First-principles data

We ran r²SCAN+rVV10//rev-vdW-DF2 on the reaction Ni(CH2CHCH)* → Ni* + CH2CHCH* on Ni-terminated δ-Ni2Si(100) (axes b < a < c) (remark: this method puts whole depositions too far uphill) and found that its ΔE_rxn (species adsorbed separately) is 0.24 eV.
We ran r²SCAN+rVV10//rev-vdW-DF2 on scission of surface-bound CCHC into surface-bound CHC and a carbon adatom on Rh(211) (remark: not checked against measurements; the slab's lower magnetic state isn't used) and found that its ΔE_rxn (species adsorbed separately) is -1.07 eV.
When BN* dissociation to B* and N* on the Ru(101̄5) surface is calculated with rev-vdW-DF2 (remark: not checked against measurements), the ΔE_rxn (species adsorbed separately) is 0.13 eV.
When the cleavage of one Al–Br bond in adsorbed Al(N(CH₃)₂)Br₂ to give adsorbed Al(N(CH₃)₂)Br and Br on Al-terminated Al₃Ta(110) is calculated with r²SCAN+rVV10//rev-vdW-DF2 (remark: this method puts whole depositions too far uphill), the ΔE_rxn (species adsorbed separately) is 0.47 eV.
When the reaction Ti-O + HF → Ti-F + H-O of one molecule with one Ti-O bond in amorphous TiO2 (at one 1.79 Å bond picked for a low product, with the attacked Ti bonded to 5 O, and the leaving O to 2 Ti at an angle of 138° to the bond) is calculated with r²SCAN on r²SCAN+rVV10 geometries (remark: the same calculation in r2SCAN+rVV10 missed its lab check on reaction energies; a learned potential made the glass; other bonds change too; the search is unsure in glasses with a metal; the attacked bond doesn't fully break), the ΔE_rxn (vs. free molecule + empty glass, negative = favourable) is -1.15 eV.
We ran rev-vdW-DF2 on the CoCl* + H* → Co* + HCl* step on the Si-terminated (111) facet of CoSi₂ (remark: this method puts whole depositions too far uphill) and found that its ΔE_rxn (species adsorbed separately) is 1.06 eV.
When the etch step (*Ge)2(*GeCl)GeCl + Cl(g) → (*Ge)2GeCl2 + *GeCl• (Cl• breaking the Ge-Ge dimer bond) on Ge(100)-(2×1), with one Cl on each dimer atom (1.28 nm² cell) is calculated with r²SCAN+rVV10 (remark: not checked against measurements; without the halogen atom's spin-orbit coupling), the product energy with respect to the separated reactants is -1.74 eV.
When the reaction Ru(cymene)(chd) → Ru(cymene)* + chd* (with further changes of bonds; Ru(cymene)(chd) = (1,3-cyclohexadiene)(p-cymene)ruthenium) on clean TiSi₂(001) with the C54 structure (1.57 nm² periodic slab model) is calculated with rev-vdW-DF2//r²SCAN+rVV10 (remark: not checked against measurements; the slab has a lower form), the reaction energy from the separated reactants to the adsorbed products is -3.61 eV.
We ran ωB97M-V//r²SCAN+rVV10 on the reaction O-[C4H12NSi]* + HfCp2Me2 → O-Hf(C5H5)2Me* + [C4H12NSi]Me (HfCp2Me2 = bis(cyclopentadienyl)dimethylhafnium) at a full inhibitor layer of bis(dimethylamino)dimethylsilane (bound by SiMe2(NMe2)2 + H* → SiC4H12N* + C2H7N; 1.7 per nm²), less one molecule per cell, on amorphous HfO₂ with 6.7×10¹⁴ OH/cm² (1.19 nm² periodic slab model) (remark: not checked against measurements; one patch of a glass that a learned potential made; other bonds change too) and found that its reaction energy from the separated reactants to the adsorbed products is -1.03 eV and its overall reaction energy, separated reactants to separated products is -0.20 eV.
When the Ir(211) surface step from IrO(acac)* to Ir(acac)* + O* (acac: acetylacetonate) is calculated with rev-vdW-DF2 (remark: this method puts whole depositions too far uphill), the ΔE_rxn (species adsorbed separately) is -0.40 eV.
When the reaction Ta-O + H2O → Ta-OH + H-O of one molecule with one Ta-O bond in amorphous Ta₂O₅ network (one site picked for a low-lying product, d(Ta–O) = 1.92 Å, ∠Ta–O–Ta = 143°, attacked Ta bound to 6 O, leaving O to 2 Ta) is calculated with r²SCAN on r²SCAN+rVV10 geometries (remark: the same calculation in r2SCAN+rVV10 missed its lab check on reaction energies; a learned potential made the glass; other bonds change too; the search is unsure in glasses with a metal; the attacked bond doesn't fully break), the ΔE_rxn (vs. free molecule + empty glass, negative = favourable) is -1.09 eV.
We ran r²SCAN+rVV10//rev-vdW-DF2 on the reaction Mo(CH2CHCHCH2)* + O* → Mo(CH2CHCCH2)* + OH* on Mo(110) (remark: this method puts whole depositions too far uphill; a bond is so stretched that an adsorbate may be little more than its pieces) and found that its ΔE_rxn (species adsorbed separately) is 0.97 eV.
When the reaction Ru(Me-amd)2(CO)* → Ru(Me-amd)2* + CO* on Al-terminated RuAl(100) (Me-amd: N,N'-dimethylacetamidinate) is calculated with RPBE//rev-vdW-DF2 (remark: this method puts whole depositions too far uphill), the ΔE_rxn (species adsorbed separately) is 1.45 eV.
We ran rev-vdW-DF2 on r²SCAN+rVV10 geometries on the reaction Si-O + H2O → Si-OH + H-O of one molecule with one Si-O bond in BSG oxide with a 4:15 B-to-Si atomic ratio (simulation cell Si₃₀B₈O₇₂) (at one 1.63 Å bond picked for a low transition state and for a low product, with the attacked Si bonded to 4 O, and the leaving O to 1 B and 1 Si at an angle of 137° to the bond) (remark: the same calculation in r2SCAN+rVV10 missed its lab check on reaction energies; the glass is a bond-switching model) and found that its ΔE_rxn (vs. free molecule + empty glass, negative = favourable) is -0.63 eV.
We ran RPBE//rev-vdW-DF2 on the reaction Pt(cyclo[CCHCHCHCH])* → Pt* + cyclo[CCHCHCHCH]* on Si-terminated PtSi(011) (axes b < a < c) (remark: this method puts whole depositions too far uphill) and found that its ΔE_rxn (species adsorbed separately) is 0.31 eV.
When the etch step F2(g) → F (on 1 Al) + F (on 1 N) (F2 breaking its F-F bond) on bare AlN(101̄0) slab (lateral cell size: 0.93 nm²) is calculated with rev-vdW-DF2//r²SCAN+rVV10 (remark: not checked against measurements), the energy of reaction (infinitely separated reactants to product) is -5.99 eV.
When the splitting of CH₃OH* into CH₃* and OH* on the Mo₃Si(110) surface with silicon as the outermost layer is calculated with RPBE//rev-vdW-DF2 (remark: not checked against measurements), the ΔE_rxn (species adsorbed separately) is -1.19 eV.
When the reaction HfI4 → HfI3* + I* on hydroxylated monoclinic ZrO₂(1̄11) with 4.5 bridging OH nm⁻² (1.33 nm² periodic slab model) is calculated with HSE06-D3(BJ)//r²SCAN+rVV10 (remark: not checked against measurements), the reaction energy from the separated reactants to the adsorbed products is -4.15 eV.
We ran rev-vdW-DF2 on the reaction Ir(EtCp)(cod)* → Ir(cod)* + (EtCp)* on Al/Ir-terminated IrAl(110) (cod: 1,5-cyclooctadiene) (remark: this method puts whole depositions too far uphill) and found that its ΔE_rxn (species adsorbed separately) is -2.02 eV.
We ran r²SCAN+rVV10//rev-vdW-DF2 on the surface step PF* -> F* + P* on MnP-type RhSi (011), Si-terminated, in the b < a < c axis setting (remark: not checked against measurements) and found that its ΔE_rxn (species adsorbed separately) is -1.43 eV.
We ran rev-vdW-DF2 on r²SCAN+rVV10 geometries on the reaction Si-CH3 + H2O → Si-OH + CH4 of one molecule with one Si-CH3 bond in porous organosilicate glass (SiCOH) with two methyl groups to three Si (modelled as Si27C18O45H54) (at one 1.84 Å bond picked for a low transition state, with the attacked Si bonded to 3 O and 1 C, and the leaving C to 3 H and 1 Si at angles of 110°, 111° and 111° to the bond) (remark: the same calculation in r2SCAN+rVV10 missed its lab check on reaction energies; the glass is a bond-switching model; includes a lasting rearrangement of the glass) and found that its ΔEr (free gas + empty glass → reacted glass + free gaseous byproduct, < 0 if favorable) is -1.05 eV.
We ran r²SCAN+rVV10//rev-vdW-DF2 on the reaction Al(C2H5)2(EtCp)* → Al(C2H5)(EtCp)* + C2H5* on Al/Co-terminated CoAl(110) (remark: this method puts whole depositions too far uphill; the program warned about an electronic state; the slab's lower magnetic state isn't used) and found that its ΔE_rxn (species adsorbed separately) is -0.50 eV.
We ran rev-vdW-DF2 on TiH(NH₂)Cl* dissociation into TiHCl* and NH₂* on the N/Ti-terminated TiN(100) surface (remark: this method puts whole depositions too far uphill) and found that its ΔE_rxn (species adsorbed separately) is 1.48 eV.
When the reaction [C4H9S]* + Hf(NMe2)4 → NMe2* + [C4H9S]Hf(NMe2)3 (Hf(NMe2)4 = tetrakis(dimethylamido)hafnium) at a full inhibitor layer of butanethiol (bound by BuSH → C4H9S* + ½ H2; 5.6 per nm²), less one molecule per cell, on bare Cu(110) (1.08 nm² cell) is calculated with rev-vdW-DF2//r²SCAN+rVV10 (remark: not checked against measurements; a surface atom is drawn up, over an unknown barrier), the overall reaction energy, separated reactants to separated products is 1.99 eV.
We ran rev-vdW-DF2 on the reaction Co(iPr-dad)* → Co(CH3CH(CH3)NCHCNCH(CH3)CH3)* + H* on Co/Si-terminated CoSi(100) (iPr-dad: 1,4-diisopropyl-1,4-diazabutadiene) (remark: this method puts whole depositions too far uphill) and found that its ΔE_rxn (species adsorbed separately) is -0.04 eV.
We ran RPBE//rev-vdW-DF2 on the elementary step MoCl₅* + H* → MoCl₄* + HCl* on β-Mo₂N(001) with mixed Mo/N termination (remark: this method puts whole depositions too far uphill) and found that its ΔE_rxn (species adsorbed separately) is 1.04 eV.
When the reaction O-H* + B2H6 → O-BH2* + BH3* + H2 (with further changes of bonds) on a-Si₂N₂O with mixed termination (1.7 NH₂ + 3.4 OH + 3.4 NH per nm²) (1.18 nm² periodic slab model) is calculated with optB88-vdW//r²SCAN+rVV10 (remark: not checked against measurements; its edge-sharing tetrahedra may be unusually reactive; one patch of a glass that a learned potential made; other bonds change too; the slab has a lower form), the overall reaction energy, separated reactants to separated products is -0.60 eV.
When the formation of Al(CH₃CH(CH₂)CH₃)* and F* from Al(CH₃CH(CH₂)CH₃)F* on the Al-terminated (110) facet of Al₃Ti is calculated with r²SCAN+rVV10//rev-vdW-DF2 (remark: this method puts whole depositions too far uphill), the ΔE_rxn (species adsorbed separately) is 0.47 eV.
When the reaction CF3COOH → C2OF3* + O* + H* (in which further bonds part too) on W (110), bare (1.13 nm² periodic slab model) is calculated with rev-vdW-DF2//r²SCAN+rVV10 (remark: not checked against measurements; other bonds change too), the energy of the adsorbed products relative to the separated reactants, with surface annealing is -4.83 eV.
When the reaction Ta(HI)N* → TaN* + HI* on N-terminated ε-TaN(10-11) is calculated with optB88-vdW//rev-vdW-DF2 (remark: this method puts whole depositions too far uphill), the ΔE_rxn (species adsorbed separately) is -0.33 eV.
When *CHNH₂ → *CHNH + *H on the Si/Ti-terminated Ti₅Si₃(0001) facet is calculated with RPBE//rev-vdW-DF2 (remark: not checked against measurements; the program warned about an electronic state; its magnetic state may differ from rev-vdW-DF2's), the ΔE_rxn (species adsorbed separately) is -1.50 eV.
When the reaction Co(Cp)* → Co* + (Cp)* on Co(0001) is calculated with rev-vdW-DF2 (remark: this method puts whole depositions too far uphill), the ΔE_rxn (species adsorbed separately) is 0.11 eV.